Calculated properties

r2SCAN gives monoclinic Ge1 Hf1 N2 (space group C2/m) a mean bond length between the Ge site and its 6 nearest neighbours of 2.462 Å. r²SCAN+D3(BJ) gives monoclinic Ge1 S1 Se1 (space group P2/m) a mean bond length between the Ge site and its 6 nearest neighbours of 2.478 Å. PBEsol gives monoclinic ordered GeS₀.₄Se₀.₆ (space group C2/m) a mean bond length between the Ge site and its 6 nearest neighbours of 2.735 Å. PBE gives monoclinic zirconium germanate (space group P2/c) a mean bond length between the Ge site and its 6 nearest neighbours of 1.951 Å. r2SCAN predicts that monoclinic Ge1 Hf2 O8 Zr1 (space group P2) has a mean bond length between the Ge site and its 6 nearest neighbours of 1.927 Å. PBEsol predicts that monoclinic Ge1 O8 Ti1 Zr2 (space group C2/m) has a mean bond length between the Ge site and its 6 nearest neighbours of 1.931 Å. r2SCAN gives monoclinic ordered Ge₀.₅Si₀.₅O₂ (space group P2₁/c) a mean bond length between the Ge site and its 6 nearest neighbours of 1.923 Å. PBEsol predicts that monoclinic ordered Ge₀.₇₅Si₀.₂₅O₂ (space group C2/m) has a mean bond length between the Ge site and its 6 nearest neighbours of 1.894 Å. PBEsol gives monoclinic Co1 Ge1 Ni1 S4 (space group Cm) a mean bond length between the Ge site and its 6 nearest neighbours of 2.414 Å. rev-vdW-DF2 predicts that monoclinic Ge1 Se4 W1 (space group P2/m) has a mean bond length between the Ge site and its 6 nearest neighbours of 2.652 Å. PBE predicts that monoclinic ordered Hf₀.₅Zr₀.₅GeO₄ (space group Cm) has a mean bond length between the Ge site and its 6 nearest neighbours of 1.949 Å. PBEsol gives monoclinic Ge6 S1 Se2 Te3 (space group C2/m) a mean bond length between the Ge site and its 6 nearest neighbours of 2.851 Å.